Relaxed structures from a DFT study of these cases:
- tricarbonyl(2,3-dimethylbutadiene)ruthenium adsorbed on hydroxylated wurtzite ZnO(0001), with 5.6 bridging OH per nm²
- the reaction Ru(dmbd)(CO)3 → RuC9H10O3* (in which the surface's O-H bond parts; Ru(dmbd)(CO)3 = tricarbonyl(2,3-dimethylbutadiene)ruthenium) on hydroxylated wurtzite ZnO(0001), with 5.6 bridging OH per nm²
- the reaction Ru(dmbd)(CO)3 → Ru(dmbd)(CO)2* + CO (Ru(dmbd)(CO)3 = tricarbonyl(2,3-dimethylbutadiene)ruthenium) on hydroxylated wurtzite ZnO(0001), with 5.6 bridging OH per nm²
- the reaction O-H* + Ru(dmbd)(CO)3 → O-Ru(CO)3(dmbd·H)* (Ru(dmbd)(CO)3 = tricarbonyl(2,3-dimethylbutadiene)ruthenium) on hydroxylated wurtzite ZnO(0001), with 5.6 bridging OH per nm²

They can include metastable forms and reference structures, such as a clean host or a free molecule. Learned potentials proposed many of the starting structures, and made any amorphous part.

A slab (C9H22O57RuZn48), relaxed in r2SCAN+rVV10 with the first 54 atoms held:
137
Lattice="11.174 0 0 -5.587 9.677 0 0 0 32.5" pbc="T T F"
H 0.863 1.576 6
H 6.45 1.576 6
H 0.863 4.802 6
H 6.45 4.802 6
H 0.863 8.027 6
H 6.45 8.027 6
O 0.86 1.577 6.964
O 6.447 1.577 6.964
O 3.672 3.197 6.997
O 9.259 3.197 6.997
O 0.86 4.803 6.964
O 6.447 4.803 6.964
O -1.915 6.423 6.997
O 3.672 6.423 6.997
O 0.86 8.028 6.964
O 6.447 8.029 6.964
O -1.915 9.648 6.997
O 3.672 9.648 6.997
Zn 4.475 1.585 7.592
Zn 10.062 1.585 7.592
Zn 1.898 3.19 7.626
Zn 7.486 3.19 7.626
Zn -1.112 4.81 7.592
Zn 4.475 4.81 7.592
Zn -3.688 6.416 7.626
Zn 1.898 6.416 7.626
Zn -1.112 8.036 7.592
Zn 4.475 8.036 7.592
Zn -3.688 9.642 7.626
Zn 1.898 9.642 7.626
O 4.606 1.587 9.586
O 10.193 1.587 9.586
O 1.752 3.179 9.559
O 7.339 3.179 9.559
O -0.981 4.812 9.586
O 4.606 4.812 9.586
O 1.752 6.405 9.559
O 7.339 6.405 9.559
O -0.981 8.038 9.586
O 4.606 8.038 9.586
O -3.836 9.63 9.559
O 1.752 9.63 9.559
Zn 3.638 3.2 10.166
Zn 9.225 3.2 10.166
Zn -1.949 6.425 10.166
Zn 3.638 6.425 10.166
Zn -1.949 9.651 10.166
Zn 3.638 9.651 10.166
Zn 0.864 1.565 10.272
Zn 6.451 1.565 10.272
Zn 0.864 4.791 10.272
Zn 6.451 4.79 10.272
Zn 0.864 8.016 10.272
Zn 6.451 8.016 10.272
O 3.629 3.156 12.122
O 9.201 3.221 12.13
O -1.999 6.431 12.145
O 3.582 6.412 12.129
O -1.997 9.63 12.136
O 3.586 9.669 12.129
O 0.867 1.551 12.215
O 6.484 1.599 12.226
O 0.887 4.78 12.242
O 6.461 4.802 12.209
O 6.437 8.037 12.216
O 0.89 8.027 12.258
Zn 4.58 1.545 12.733
Zn 10.139 1.6 12.723
Zn -1.03 4.824 12.732
Zn 4.557 4.795 12.688
Zn -1.031 8.037 12.74
Zn 4.532 8.043 12.693
Zn 1.816 3.137 12.876
Zn 7.394 3.218 12.934
Zn 1.789 6.393 12.931
Zn 7.332 6.423 12.903
Zn -3.811 9.628 12.943
Zn 1.79 9.674 12.938
O 4.504 4.778 14.606
O 4.423 8.053 14.615
O 4.623 1.45 14.665
O 10.113 1.643 14.653
O -1.001 4.901 14.687
O -1.008 8.012 14.695
O 1.894 3.059 14.849
O 7.45 3.297 14.904
O 7.271 6.446 14.879
O -3.825 9.603 14.924
O 7.371 0.043 14.96
O 1.775 6.334 14.994
Zn 3.775 3.103 15.313
Zn -2.017 6.441 15.253
Zn 3.723 6.392 15.339
Zn 9.292 0.025 15.368
Zn -1.822 3.267 15.417
Zn 0.823 4.634 15.39
Zn 0.84 8.035 15.38
Zn -1.938 9.599 15.389
Zn 6.386 1.724 15.548
Zn 0.704 1.544 15.585
Zn 6.248 4.827 15.576
Zn 6.188 8.045 15.556
O 5.311 3.203 16.625
O -0.046 3.277 16.652
O 5.279 6.441 16.696
O 5.289 9.669 16.687
O 4.302 0.134 17.297
O -1.768 6.541 17.306
O 0.232 8.183 17.29
H -1.011 7.213 17.383
H 5.276 2.896 17.542
H -0.219 3.388 17.59
H 5.067 6.497 17.632
C -0.132 9.395 17.624
H 5.136 9.597 17.634
O 8.471 3.036 17.686
H -2.517 6.928 17.772
C 7.809 2.136 18.042
O 3.355 8.367 18.666
C 2.534 9.184 18.701
Ru 6.782 0.804 18.865
H 5.19 3.287 19.379
C 5.282 2.249 19.691
H 4.332 1.732 19.756
H -0.959 9.547 20.325
C 0.105 9.361 20.417
H 7.155 3.973 20.479
H 0.363 8.32 20.581
C 6.316 2.014 20.665
C 6.54 0.662 21.048
C 7.127 3.156 21.201
H 8.152 2.877 21.44
H 2.317 8.893 21.834
C 7.607 0.249 22.017
H 8.497 0.874 21.963
H 6.663 3.544 22.114
H 7.222 0.301 23.041

A slab (C9H22O57RuZn48), relaxed in r2SCAN+rVV10 with the first 54 atoms held:
137
Lattice="11.174 0 0 -5.587 9.677 0 0 0 32.5" pbc="T T F"
H 0.863 1.576 6
H 6.45 1.576 6
H 0.863 4.802 6
H 6.45 4.802 6
H 0.863 8.027 6
H 6.45 8.027 6
O 0.86 1.577 6.964
O 6.447 1.577 6.964
O 3.672 3.197 6.997
O 9.259 3.197 6.997
O 0.86 4.803 6.964
O 6.447 4.803 6.964
O -1.915 6.423 6.997
O 3.672 6.423 6.997
O 0.86 8.028 6.964
O 6.447 8.029 6.964
O -1.915 9.648 6.997
O 3.672 9.648 6.997
Zn 4.475 1.585 7.592
Zn 10.062 1.585 7.592
Zn 1.898 3.19 7.626
Zn 7.486 3.19 7.626
Zn -1.112 4.81 7.592
Zn 4.475 4.81 7.592
Zn -3.688 6.416 7.626
Zn 1.898 6.416 7.626
Zn -1.112 8.036 7.592
Zn 4.475 8.036 7.592
Zn -3.688 9.642 7.626
Zn 1.898 9.642 7.626
O 4.606 1.587 9.586
O 10.193 1.587 9.586
O 1.752 3.179 9.559
O 7.339 3.179 9.559
O -0.981 4.812 9.586
O 4.606 4.812 9.586
O 1.752 6.405 9.559
O 7.339 6.405 9.559
O -0.981 8.038 9.586
O 4.606 8.038 9.586
O -3.836 9.63 9.559
O 1.752 9.63 9.559
Zn 3.638 3.2 10.166
Zn 9.225 3.2 10.166
Zn -1.949 6.425 10.166
Zn 3.638 6.425 10.166
Zn -1.949 9.651 10.166
Zn 3.638 9.651 10.166
Zn 0.864 1.565 10.272
Zn 6.451 1.565 10.272
Zn 0.864 4.791 10.272
Zn 6.451 4.79 10.272
Zn 0.864 8.016 10.272
Zn 6.451 8.016 10.272
O 9.203 3.194 12.115
O 3.599 6.39 12.136
O -1.983 6.471 12.142
O 3.615 9.599 12.117
O -1.967 9.661 12.144
O 0.867 1.569 12.204
O 6.46 1.564 12.24
O 3.614 3.181 12.174
O 0.86 4.807 12.203
O 6.473 4.828 12.238
O 0.853 7.99 12.218
O 6.465 8.055 12.236
Zn 10.135 1.555 12.682
Zn -1.04 4.835 12.692
Zn 4.557 7.992 12.746
Zn 4.563 1.562 12.797
Zn 4.567 4.812 12.757
Zn -1.025 8.066 12.81
Zn 1.74 3.193 12.875
Zn 7.393 3.194 12.855
Zn 1.783 6.395 12.934
Zn 7.388 6.454 12.922
Zn 1.798 9.586 12.862
Zn -3.777 9.672 12.926
O 10.064 1.518 14.598
O -1.122 4.847 14.608
O 4.616 4.754 14.728
O 4.548 7.896 14.687
O 4.601 1.588 14.795
O 1.705 3.194 14.847
O -1.03 8.156 14.761
O 1.822 9.525 14.821
O 1.826 0.073 14.901
O 7.429 3.195 14.854
O 1.775 6.324 14.896
O 7.378 6.508 14.937
Zn 3.587 3.199 15.135
Zn 6.525 1.526 15.308
Zn 9.337 3.179 15.291
Zn 6.47 4.826 15.395
Zn -1.87 6.478 15.39
Zn 6.332 8.172 15.435
Zn 3.692 9.558 15.35
Zn 3.64 6.338 15.474
Zn 3.689 0.018 15.587
Zn 0.636 1.59 15.553
Zn 0.633 4.782 15.589
Zn 0.776 7.899 15.595
O 5.261 9.62 16.649
O -0.292 3.153 16.656
O -0.344 6.304 16.698
O 6.337 1.404 17.279
O 4.133 6.01 17.304
O 3.178 2.894 17.423
O 6.16 4.588 17.369
O 0.972 8.864 17.404
H 5.277 5.157 17.49
O -3.759 7.854 17.5
C 5.881 0.239 17.566
H -0.429 3.184 17.606
H 5.992 3.66 17.585
H -0.318 6.63 17.603
H 5.194 9.524 17.603
C -2.964 8.693 17.696
C 3.409 1.814 17.804
H 3.934 6.681 17.959
Ru 3.926 0.138 18.431
H -1.423 7.043 19.407
C -1.093 8.045 19.666
H -0.029 8.133 19.848
C 5.134 0.948 20.082
H 5.327 2.016 20.08
H 6.018 0.341 20.24
H -3.61 7.376 20.233
C -2.044 8.828 20.406
C 3.863 0.524 20.607
C -3.338 8.225 20.861
H -4.164 8.934 20.86
H 3.161 2.509 20.964
H 1.891 1.289 21.092
C 2.943 1.492 21.287
H -3.222 7.85 21.883
H 3.097 1.452 22.371

A slab (C9H22O57RuZn48), relaxed in r2SCAN+rVV10 with the first 54 atoms held:
137
Lattice="11.174 0 0 -5.587 9.677 0 0 0 32.5" pbc="T T F"
H 0.863 1.576 6
H 6.45 1.576 6
H 0.863 4.802 6
H 6.45 4.802 6
H 0.863 8.027 6
H 6.45 8.027 6
O 0.86 1.577 6.964
O 6.447 1.577 6.964
O 3.672 3.197 6.997
O 9.259 3.197 6.997
O 0.86 4.803 6.964
O 6.447 4.803 6.964
O -1.915 6.423 6.997
O 3.672 6.423 6.997
O 0.86 8.028 6.964
O 6.447 8.029 6.964
O -1.915 9.648 6.997
O 3.672 9.648 6.997
Zn 4.475 1.585 7.592
Zn 10.062 1.585 7.592
Zn 1.898 3.19 7.626
Zn 7.486 3.19 7.626
Zn -1.112 4.81 7.592
Zn 4.475 4.81 7.592
Zn -3.688 6.416 7.626
Zn 1.898 6.416 7.626
Zn -1.112 8.036 7.592
Zn 4.475 8.036 7.592
Zn -3.688 9.642 7.626
Zn 1.898 9.642 7.626
O 4.606 1.587 9.586
O 10.193 1.587 9.586
O 1.752 3.179 9.559
O 7.339 3.179 9.559
O -0.981 4.812 9.586
O 4.606 4.812 9.586
O 1.752 6.405 9.559
O 7.339 6.405 9.559
O -0.981 8.038 9.586
O 4.606 8.038 9.586
O -3.836 9.63 9.559
O 1.752 9.63 9.559
Zn 3.638 3.2 10.166
Zn 9.225 3.2 10.166
Zn -1.949 6.425 10.166
Zn 3.638 6.425 10.166
Zn -1.949 9.651 10.166
Zn 3.638 9.651 10.166
Zn 0.864 1.565 10.272
Zn 6.451 1.565 10.272
Zn 0.864 4.791 10.272
Zn 6.451 4.79 10.272
Zn 0.864 8.016 10.272
Zn 6.451 8.016 10.272
O 3.597 3.181 12.139
O 9.212 3.192 12.135
O -1.997 6.447 12.14
O 3.611 6.428 12.119
O -1.958 9.624 12.14
O 3.602 9.675 12.132
O 0.839 1.561 12.239
O 6.482 1.619 12.223
O 0.889 4.757 12.226
O 6.457 4.811 12.214
O 6.423 7.998 12.202
O 0.898 8.024 12.25
Zn 4.58 1.579 12.692
Zn -1.033 4.823 12.688
Zn 4.556 4.814 12.717
Zn 10.111 1.582 12.829
Zn -1.004 8.015 12.761
Zn 4.528 8.055 12.754
Zn -3.818 9.598 12.82
Zn 7.392 0.004 12.92
Zn 1.793 3.139 12.924
Zn 7.408 3.24 12.923
Zn 1.813 6.372 12.882
Zn 7.348 6.419 12.934
O 4.582 1.528 14.643
O 4.484 4.811 14.637
O -1.017 4.912 14.61
O 4.456 8.094 14.669
O 10.077 1.616 14.792
O -0.954 8.027 14.754
O -3.787 9.524 14.778
O 7.326 0.084 14.899
O 7.458 3.337 14.899
O 1.809 6.275 14.874
O 7.331 6.444 14.905
O 1.812 3.031 14.967
Zn -1.931 9.624 15.176
Zn 3.742 3.163 15.34
Zn -1.966 6.45 15.336
Zn 0.928 7.999 15.314
Zn 0.759 1.398 15.427
Zn 6.391 1.756 15.41
Zn -1.826 3.306 15.444
Zn 0.776 4.683 15.402
Zn 3.703 6.455 15.419
Zn 6.247 4.851 15.596
Zn 6.232 8.012 15.589
Zn 3.669 9.638 15.618
O 5.341 3.181 16.626
O 0.012 0.016 16.718
O 5.308 6.41 16.706
O -0.419 3.916 16.872
O 3.901 0.37 17.344
O -1.425 6.34 17.31
O 0.929 7.698 17.281
O 2.913 8.67 17.285
H -1.055 5.417 17.369
H -0.659 6.936 17.488
H 5.329 3.011 17.574
H -0.163 3.344 17.601
H 11.021 0.007 17.664
H 5.165 6.471 17.655
C 1.716 8.635 17.712
O 8.248 2.594 17.823
C 4.903 0.488 17.961
C 7.494 1.803 18.23
Ru 6.469 0.411 18.958
H -0.969 8.169 20.086
C 0.014 8.577 20.303
C 7.999 0.089 20.51
H 8.937 0.634 20.457
H 0.76 7.823 20.522
H 2.534 8.703 20.683
C 5.623 0.165 20.999
H 3.5 0.41 20.961
C 6.891 0.796 21.106
H 7.97 2.628 21.336
C 4.359 0.776 21.524
H 4.36 1.864 21.48
H 6.235 2.801 21.623
C 7.089 2.136 21.75
H 4.211 0.484 22.569
H 7.26 2.013 22.825

A slab (C9H22O57RuZn48), relaxed in r2SCAN+rVV10 with the first 54 atoms held:
137
Lattice="11.174 0 0 -5.587 9.677 0 0 0 32.5" pbc="T T F"
H 0.863 1.576 6
H 6.45 1.576 6
H 0.863 4.802 6
H 6.45 4.802 6
H 0.863 8.027 6
H 6.45 8.027 6
O 0.86 1.577 6.964
O 6.447 1.577 6.964
O 3.672 3.197 6.997
O 9.259 3.197 6.997
O 0.86 4.803 6.964
O 6.447 4.803 6.964
O -1.915 6.423 6.997
O 3.672 6.423 6.997
O 0.86 8.028 6.964
O 6.447 8.029 6.964
O -1.915 9.648 6.997
O 3.672 9.648 6.997
Zn 4.475 1.585 7.592
Zn 10.062 1.585 7.592
Zn 1.898 3.19 7.626
Zn 7.486 3.19 7.626
Zn -1.112 4.81 7.592
Zn 4.475 4.81 7.592
Zn -3.688 6.416 7.626
Zn 1.898 6.416 7.626
Zn -1.112 8.036 7.592
Zn 4.475 8.036 7.592
Zn -3.688 9.642 7.626
Zn 1.898 9.642 7.626
O 4.606 1.587 9.586
O 10.193 1.587 9.586
O 1.752 3.179 9.559
O 7.339 3.179 9.559
O -0.981 4.812 9.586
O 4.606 4.812 9.586
O 1.752 6.405 9.559
O 7.339 6.405 9.559
O -0.981 8.038 9.586
O 4.606 8.038 9.586
O -3.836 9.63 9.559
O 1.752 9.63 9.559
Zn 3.638 3.2 10.166
Zn 9.225 3.2 10.166
Zn -1.949 6.425 10.166
Zn 3.638 6.425 10.166
Zn -1.949 9.651 10.166
Zn 3.638 9.651 10.166
Zn 0.864 1.565 10.272
Zn 6.451 1.565 10.272
Zn 0.864 4.791 10.272
Zn 6.451 4.79 10.272
Zn 0.864 8.016 10.272
Zn 6.451 8.016 10.272
O 3.579 3.194 12.132
O 9.169 3.192 12.124
O -2.002 6.42 12.122
O 3.578 6.421 12.133
O -2.006 9.643 12.126
O 3.581 9.646 12.127
O 0.889 1.572 12.231
O 6.473 1.573 12.228
O 0.893 4.799 12.23
O 6.467 4.798 12.229
O 0.889 8.028 12.231
O 6.471 8.026 12.229
Zn 4.556 1.579 12.673
Zn 10.145 1.581 12.674
Zn -1.027 4.806 12.667
Zn 4.553 4.807 12.681
Zn -1.029 8.032 12.676
Zn 4.556 8.035 12.678
Zn 7.37 6.41 12.945
Zn 1.776 3.185 12.968
Zn 7.367 3.186 12.952
Zn 1.773 6.414 12.963
Zn -3.805 9.636 12.958
Zn 1.781 9.641 12.96
O 4.535 1.573 14.598
O 10.126 1.583 14.599
O -1.044 4.807 14.587
O 4.523 4.815 14.614
O -1.049 8.031 14.601
O 4.535 8.042 14.608
O 7.393 6.406 14.943
O 1.789 3.178 14.983
O 7.387 3.19 14.953
O 1.785 6.424 14.981
O -3.785 9.627 14.967
O 1.8 9.647 14.969
Zn 3.718 3.183 15.294
Zn 9.301 3.2 15.297
Zn -1.873 6.414 15.301
Zn 3.708 6.435 15.286
Zn -1.869 9.64 15.316
Zn 3.715 9.656 15.318
Zn 0.674 1.561 15.566
Zn 6.262 1.581 15.577
Zn 0.664 4.806 15.584
Zn 6.272 4.803 15.56
Zn 0.672 8.041 15.565
Zn 6.275 8.017 15.561
O -0.351 3.211 16.709
O 5.302 3.187 16.683
O -0.351 6.406 16.708
O 5.323 6.434 16.692
O -0.307 9.64 16.701
O 5.277 9.663 16.702
H 3.438 4.963 17.391
H 5.117 0.017 17.647
H 5.144 3.206 17.631
H -0.565 3.3 17.642
H 2.062 3.78 17.639
H 10.743 0.031 17.654
H -0.534 6.362 17.651
H 5.341 6.467 17.652
C 2.644 4.605 18.04
H 3.231 7.195 18.16
H 1.5 7.516 18.185
C 2.319 7.045 18.741
C 2.025 5.581 18.893
H 0.9 3.06 19.057
O 4.118 1.269 19.573
H 2.419 7.563 19.695
C 3.788 2.345 19.798
C 1.17 5.066 19.911
O 5.776 5.706 19.941
C 1.028 3.635 19.966
C 4.811 5.091 20.041
Ru 3.169 4.124 20.128
H -0.468 6.298 20.503
H 0.501 3.236 20.826
C 0.486 5.948 20.912
H 1.074 6.826 21.175
H 0.262 5.394 21.823
C 3.151 4.097 22.041
O 3.1 4.081 23.186

A slab (C9H22O57RuZn48), relaxed in r2SCAN+rVV10 with the first 54 atoms held:
137
Lattice="11.174 0 0 -5.587 9.677 0 0 0 32.5" pbc="T T F"
H 0.863 1.576 6
H 6.45 1.576 6
H 0.863 4.802 6
H 6.45 4.802 6
H 0.863 8.027 6
H 6.45 8.027 6
O 0.86 1.577 6.964
O 6.447 1.577 6.964
O 3.672 3.197 6.997
O 9.259 3.197 6.997
O 0.86 4.803 6.964
O 6.447 4.803 6.964
O -1.915 6.423 6.997
O 3.672 6.423 6.997
O 0.86 8.028 6.964
O 6.447 8.029 6.964
O -1.915 9.648 6.997
O 3.672 9.648 6.997
Zn 4.475 1.585 7.592
Zn 10.062 1.585 7.592
Zn 1.898 3.19 7.626
Zn 7.486 3.19 7.626
Zn -1.112 4.81 7.592
Zn 4.475 4.81 7.592
Zn -3.688 6.416 7.626
Zn 1.898 6.416 7.626
Zn -1.112 8.036 7.592
Zn 4.475 8.036 7.592
Zn -3.688 9.642 7.626
Zn 1.898 9.642 7.626
O 4.606 1.587 9.586
O 10.193 1.587 9.586
O 1.752 3.179 9.559
O 7.339 3.179 9.559
O -0.981 4.812 9.586
O 4.606 4.812 9.586
O 1.752 6.405 9.559
O 7.339 6.405 9.559
O -0.981 8.038 9.586
O 4.606 8.038 9.586
O -3.836 9.63 9.559
O 1.752 9.63 9.559
Zn 3.638 3.2 10.166
Zn 9.225 3.2 10.166
Zn -1.949 6.425 10.166
Zn 3.638 6.425 10.166
Zn -1.949 9.651 10.166
Zn 3.638 9.651 10.166
Zn 0.864 1.565 10.272
Zn 6.451 1.565 10.272
Zn 0.864 4.791 10.272
Zn 6.451 4.79 10.272
Zn 0.864 8.016 10.272
Zn 6.451 8.016 10.272
O 3.612 3.166 12.137
O 9.183 3.211 12.121
O -1.958 6.417 12.136
O 3.617 6.401 12.125
O 3.587 9.641 12.131
O 0.832 1.579 12.201
O 0.839 4.792 12.217
O 6.485 4.841 12.215
O 0.897 8.001 12.24
O 6.441 8.036 12.208
O -1.98 9.658 12.185
O 6.494 1.571 12.251
Zn 10.104 1.594 12.74
Zn 4.58 4.791 12.689
Zn -1.007 8.01 12.713
Zn 4.539 8.034 12.734
Zn 4.605 1.599 12.753
Zn -1.051 4.789 12.812
Zn 1.761 3.179 12.875
Zn 7.394 3.23 12.927
Zn 1.81 6.357 12.897
Zn 7.404 6.462 12.906
Zn -3.872 9.656 12.876
Zn 1.802 9.613 12.95
O 4.605 4.711 14.623
O 10.047 1.593 14.652
O -1.108 4.784 14.747
O 4.489 8.018 14.659
O -0.996 8.075 14.689
O 4.654 1.559 14.767
O 1.78 3.137 14.817
O 1.729 0.011 14.873
O 7.34 3.329 14.888
O 1.884 6.256 14.877
O -3.72 6.589 14.87
O 1.772 9.525 14.98
Zn -1.981 9.661 14.966
Zn 3.639 3.17 15.248
Zn 3.776 6.338 15.33
Zn 6.409 4.982 15.386
Zn 0.833 7.848 15.422
Zn 3.708 9.66 15.444
Zn 6.526 1.59 15.475
Zn -1.836 6.441 15.463
Zn 0.645 1.599 15.567
Zn 9.274 3.151 15.574
Zn 0.712 4.733 15.587
Zn 6.254 8.064 15.595
O 5.375 6.308 16.64
O -0.016 3.195 16.728
O -0.079 6.535 16.683
O 5.346 9.605 16.708
O 8.402 1.978 17.084
O 3.964 3.3 17.279
O 6.239 2.084 17.42
H 4.851 2.872 17.508
O -2.827 6.073 17.617
H 5.338 6.132 17.586
H -0.197 6.596 17.635
H -0.133 3.146 17.682
H 5.213 9.666 17.658
C 7.438 2.426 17.803
H 3.306 2.908 17.861
C 8.029 5.158 18.284
Ru 7.751 3.716 19.424
H 4.794 1.675 19.56
C -1.626 3.286 19.593
H 4.503 5.207 19.64
O -0.501 3.034 19.735
H 3.954 3.214 19.882
C 4.656 2.483 20.28
H 5.587 6.463 20.265
C 5.12 5.503 20.491
H 6.983 1.195 20.639
C 5.974 3.089 20.656
C 6.174 4.486 20.83
C 7.103 2.236 20.922
H 4.199 2.047 21.174
C 7.462 4.895 21.302
H 4.454 5.662 21.346
H 7.668 5.96 21.3
H 7.69 2.378 21.822
H 7.939 4.351 22.108

A slab (C9H22O57RuZn48), relaxed in r2SCAN+rVV10 with the first 54 atoms held:
137
Lattice="11.174 0 0 -5.587 9.677 0 0 0 32.5" pbc="T T F"
H 0.863 1.576 6
H 6.45 1.576 6
H 0.863 4.802 6
H 6.45 4.802 6
H 0.863 8.027 6
H 6.45 8.027 6
O 0.86 1.577 6.964
O 6.447 1.577 6.964
O 3.672 3.197 6.997
O 9.259 3.197 6.997
O 0.86 4.803 6.964
O 6.447 4.803 6.964
O -1.915 6.423 6.997
O 3.672 6.423 6.997
O 0.86 8.028 6.964
O 6.447 8.029 6.964
O -1.915 9.648 6.997
O 3.672 9.648 6.997
Zn 4.475 1.585 7.592
Zn 10.062 1.585 7.592
Zn 1.898 3.19 7.626
Zn 7.486 3.19 7.626
Zn -1.112 4.81 7.592
Zn 4.475 4.81 7.592
Zn -3.688 6.416 7.626
Zn 1.898 6.416 7.626
Zn -1.112 8.036 7.592
Zn 4.475 8.036 7.592
Zn -3.688 9.642 7.626
Zn 1.898 9.642 7.626
O 4.606 1.587 9.586
O 10.193 1.587 9.586
O 1.752 3.179 9.559
O 7.339 3.179 9.559
O -0.981 4.812 9.586
O 4.606 4.812 9.586
O 1.752 6.405 9.559
O 7.339 6.405 9.559
O -0.981 8.038 9.586
O 4.606 8.038 9.586
O -3.836 9.63 9.559
O 1.752 9.63 9.559
Zn 3.638 3.2 10.166
Zn 9.225 3.2 10.166
Zn -1.949 6.425 10.166
Zn 3.638 6.425 10.166
Zn -1.949 9.651 10.166
Zn 3.638 9.651 10.166
Zn 0.864 1.565 10.272
Zn 6.451 1.565 10.272
Zn 0.864 4.791 10.272
Zn 6.451 4.79 10.272
Zn 0.864 8.016 10.272
Zn 6.451 8.016 10.272
O 9.218 0.007 12.124
O 3.583 3.168 12.128
O 9.183 3.2 12.141
O -1.997 6.404 12.144
O 3.582 6.42 12.127
O -1.98 9.615 12.132
O 0.896 1.556 12.224
O 6.453 1.599 12.216
O 6.438 4.789 12.213
O 0.887 8.048 12.243
O 6.46 8.028 12.206
O 0.889 4.8 12.258
Zn 4.548 1.562 12.716
Zn -1.031 4.798 12.741
Zn 4.533 4.791 12.697
Zn -1.032 8.014 12.725
Zn 4.556 8.039 12.682
Zn 10.175 1.612 12.754
Zn 7.406 0.015 12.874
Zn 1.789 3.152 12.946
Zn 7.364 3.201 12.94
Zn 1.79 6.432 12.928
Zn 7.33 6.406 12.897
Zn -3.792 9.616 12.942
O 4.523 1.512 14.646
O 4.432 4.771 14.617
O 4.495 8.041 14.596
O -0.945 1.688 14.691
O -1.01 4.821 14.7
O -1 7.938 14.682
O 7.478 0.094 14.854
O 7.355 3.226 14.919
O 7.274 6.387 14.865
O -3.742 9.543 14.91
O 1.784 3.121 14.962
O 1.774 6.498 14.992
Zn 9.365 0.035 15.314
Zn -2.021 6.389 15.252
Zn 3.722 6.427 15.341
Zn 3.703 3.13 15.373
Zn 9.239 3.225 15.381
Zn 0.839 4.802 15.377
Zn 0.824 8.197 15.376
Zn -1.839 9.569 15.384
Zn 0.806 1.434 15.629
Zn 6.289 1.611 15.568
Zn 6.201 4.789 15.569
Zn 6.241 7.988 15.578
O 5.289 9.559 16.644
O 5.299 3.141 16.683
O 5.276 6.375 16.68
O -0.075 9.54 16.661
O -1.235 3.015 17.264
O 0.239 4.681 17.302
O -1.773 6.324 17.301
H -0.99 5.69 17.401
H 10.863 0.122 17.578
H 5.159 3.212 17.631
C -0.089 3.446 17.595
H 5.112 6.328 17.626
H -0.179 9.546 17.616
H -1.526 7.17 17.691
O -2.776 9.595 17.691
C 2.184 0.878 17.944
O 3.314 4.54 18.524
C 2.546 3.674 18.557
Ru 1.28 2.301 18.752
H 9.81 1.083 19.068
C -0.433 1.174 19.617
H 9.058 3.242 19.631
H -0.077 0.25 20.063
C -0.277 2.411 20.336
C -1.411 3.387 20.447
H -1.082 4.426 20.436
C 1.994 1.637 20.738
H 1.731 0.594 20.861
C 1.001 2.656 20.916
H 3.002 1.882 21.055
H 0.855 4.805 21.18
H 9.231 3.216 21.389
C 1.329 3.934 21.631
H 2.406 4.098 21.64
H 0.996 3.874 22.672
